Calculated properties

Ru3CuAl2 (space group P-3m1), (11-20) surface, 8.4 Å film; DFT-r2SCAN; surface energy 2.32 J/m2